Formula & Symmetry & Case & Theory & Remark & Result & experiment \\
\hline
lutetium tin telluride Lu$_{2}$SnTe & I-42d, tetragonal & - & DFT-PBEsol & - & E$_{f}$ -0.33 eV/atom & - \\
C$_{6}$H$_{8}$N$_{10}$O$_{10}$ & P-1, triclinic & under biaxial strain of +0.8% in the (010) plane & rVV10 & - & computed band-gap energy 2.20 eV & - \\
NiAlCl6 & C2/m & - & rev-vdW-DF2 & - & magnetization M 0.12 μB per atom & - \\
Pt$_{2}$Ni$_{3}$TiAl$_{6}$ intermetallic & Amm2, orthorhombic & - & DFT (LDA) & doubtful: the average over energy may be far from the value at the Fermi level itself, and can even change the other way & near-Fermi-level density of states (DOS, window half-width ≈ 0.4 eV) 0.477 states/eV per atom & - \\
Au1 Cs5 O2 Te1 & P4/mmm, tetragonal & +1.5% [001] uniaxial strain & DFT-PBEsol & - & median ħω of optical transitions 5.418 eV; E$_{strained}$ − E$_{unstrained}$ 0.875 meV per atom; σ (uniaxial, tension positive) 0.512 GPa & - \\
Cd4 Cs1 O2 Rb3 Te4 & P1, triclinic & - & hybrid DFT (HSE06) & doubtful: it includes the strain energy of another functional's geometry & E$_{f}$ -0.99 eV/atom & - \\
Cu2PbGeS2Se2 & C2 & - & TASK & - & conduction-band effective mass 1.48 m_e & - \\
V$_{2}$Ru intermetallic & P-3m1, trigonal & - & RPA@r2SCAN & doubtful: it includes the strain energy of another functional's geometry & E$_{f}$ -0.23 eV/atom & - \\
AuAg$_{2}$Sn$_{2}$ intermetallic & Pmma, orthorhombic & - & DFT (LDA) & - & average volume per atom 20.5 Å^3/atom & - \\
CdZnGeSe4 & I-4 & -4.5% biaxial strain in the (001) plane & DFT (r2SCAN) & - & average volume per atom 24.6 Å^3/atom & - \\
C$_{10}$H$_{8}$N$_{2}$S & P-1, triclinic & - & rVV10 & without LO-TO splitting & maximum zone-center phonon frequency (no LO-TO splitting) 3131 1/cm & - \\
Cu1 K5 O2 Te1 & P4/mmm, tetragonal & - & DFT (r2SCAN) & - & second-order elastic constant C$_{33}$ 50.66 GPa; second-order elastic constant C$_{44}$ 8.00 GPa; Poisson's ratio (Hill) 0.302; v$_{L}$ (polycrystal) 3.889 km s⁻¹; polycrystalline shear wave velocity 2.072 km s⁻¹; Debye characteristic temperature from elastic data 224.9 K & - \\
Ti & R-3m & - & vdW-DF-C09 & - & near-Fermi-level density of states (DOS, window half-width ≈ 0.2 eV) 1.251 states/eV per atom; Fermi-surface average of v$_{F}$ 2.702 10⁵ m/s & - \\
Mn$_{2}$Zn$_{5}$Ga intermetallic & Pbam, orthorhombic & - & DFT (r2SCAN) & - & magnetization M 0.76 μB per atom & - \\
Ca6 O2 Si1 Sn1 & P4/mmm, tetragonal & 67% unlike-species pairs, P4/mmm ordering & hybrid DFT (HSE06) & - & energy relative to the Fm-3m ordering -2.544 meV per atom & - \\
thallium cadmium mercury sulfide Tl$_{4}$CdHgS$_{4}$ & P2/m, monoclinic & - & PET-OMAD-S (machine-learned potential) & - & E$_{f}$ -0.26 eV/atom & - \\
Fe$_{3}$Pd$_{3}$Pt$_{2}$Ni$_{2}$ intermetallic & Pm, monoclinic & - & PBEsol+DMFT & - & largest lasting magnetic moment of any d shell in the paramagnetic regime 2.751 μB; max. instantaneous d moment 2.907 μB & - \\
C3 Ge2 Sn3 & Pm, monoclinic & - & LAK & - & average volume per atom 18.7 Å^3/atom & - \\
As3 B2 In2 N1 & Amm2, orthorhombic & - & DFT (r2SCAN) & - & average volume per atom 18.0 Å^3/atom & - \\
CoCu4Ag4 & I4/mmm & - & PET-OMat-S (machine-learned potential) & not the ground state & modulus of rigidity (Hill average) 27.22 GPa; E$_{VRH}$ 75.40 GPa; second-order elastic constant C$_{11}$ 142.8 GPa; second-order elastic constant C$_{12}$ 78.80 GPa; second-order elastic constant C$_{13}$ 105.9 GPa; second-order elastic constant C$_{33}$ 120.0 GPa & - \\
Rh2MnSe6 & C2/m & - & vdW-DF-C09 & - & near-Fermi-level density of states (DOS, window half-width ≈ 0.2 eV) 0.431 states/eV per atom; spin polarization ratio near the Fermi energy -37.77 %; largest on-site spin moment 1.832 μB & - \\
cubic KTaO$_{3}$ & - & - & DFT (LDA) & - & Poisson's ratio (Hill) 0.242; v$_{L}$ (polycrystal) 7.442 km s⁻¹; polycrystalline shear wave velocity 4.339 km s⁻¹; Debye characteristic temperature from elastic data 622.1 K & Poisson's ratio = 0.27, Debye temperature = 594 K (cubic perovskite, from elastic constants, low-temperature limit) \\
magnesium copper indium sulfide Mg$_{2}$CuInS$_{4}$ & I-42m, tetragonal & - & optB88-vdW & - & E$_{f}$ -1.19 eV/atom & - \\
niobium cadmium gallium carbide Nb$_{4}$CdGaC$_{2}$ & P-6m2, hexagonal & - & DFT (r2SCAN) & - & calculated density 7.913 g/cc; avg. NN distance r$_{NN}$ 2.367 angstrom; cell parameter a 3.158 angstrom; lattice parameter c 14.04 angstrom; ⟨d$_{NN}$⟩ (Cd site, 12-fold coordination) 3.114 angstrom & - \\
zirconium iron arsenide Zr$_{2}$FeAs$_{2}$ & P6$_{3}$/mmc, hexagonal & - & hybrid DFT (HSE06) & - & near-Fermi-level density of states (DOS, window half-width ≈ 0.2 eV) 0.213 states/eV per atom & - \\
tantalum niobium arsenide TaNbAs$_{2}$ & Imm2, orthorhombic & - & DFT (r2SCAN) & - & frequency of the lowest Γ-point optical mode (negative values denote imaginary frequencies) 132.6 1/cm & - \\
LaCeCu2Ge2 & P-6m2 & - & HSE12s & - & near-Fermi-level density of states (DOS, window half-width ≈ 0.4 eV) 0.251 states/eV per atom; spin polarization ratio near the Fermi energy 11.54 %; largest on-site spin moment 0.997 μB & - \\
CrAl12 & Im-3 & on the lattice of CrPd12 & optB86b-vdW & - & near-Fermi-level density of states (DOS, window half-width ≈ 0.4 eV) 0.381 states/eV per atom & - \\
strontium zirconium tantalum oxide Sr$_{2}$ZrTaO$_{6}$ & Fm-3m, cubic & -0.5% [110] uniaxial strain & DFT-PBEsol & - & average volume per atom 13.5 Å^3/atom & - \\
Ag1 La1 S1 Sr1 Te2 & Cmcm, orthorhombic & - & hybrid DFT (HSE06) & - & computed smallest valence-to-conduction band gap at the same k-point 1.986 eV & - \\
FeRh$_{2}$Zn intermetallic & P4/mmm, tetragonal & - & DFT-PBEsol & - & average volume per atom 13.1 Å^3/atom & - \\
C$_{6}$H$_{6}$IP & P2$_{1}$/m, monoclinic & at p = 1 GPa & PBEsol+D3(BJ) & - & computed band-gap energy 2.63 eV & - \\